{"compound": "amorphous Ni53Pt29Cu9P9", "method": "DFT-r2SCAN", "remark": "a learned potential made the glass", "material density [g/cm^3]": 12.90, "mean coordination": 11.8, "mean bond length ⟨d⟩ [angstrom]": 2.563}
{"compound": "amorphous Si91N9 at 2.375 g/cm³", "method": "DFT-r2SCAN", "remark": "a learned potential made the glass", "dielectric constant κ (static)": 15.4}
{"compound": "amorphous Ga0.37Sn0.33In0.3O1.665", "method": "DFT-r2SCAN", "remark": "a learned potential made the glass", "dielectric constant κ (static)": 13.7}
{"compound": "amorphous Se64Ge19Sb17", "method": "r²SCAN with HSE06's shift", "remark": "a learned potential made the glass", "index of refraction at 1550 nm": 2.659}